Crystal	Case	Functional	Remark	Harmonic wavenumber [cm-1]
hydroxylated (101) face of α-cristobalite SiO2 with 4.9 OH nm⁻² present as single silanols	band of the umbrella of CH3 bonded to Hf (one mode per cell) at the reacting site after the step O-H* + HfCp2Me2 → O-Hf(C5H5)2Me* + CH4, slab model with a cell area of 1.6 nm²	rev-vdW-DF2	such values missed their lab check in r2SCAN+rVV10; the product may have lower forms	1123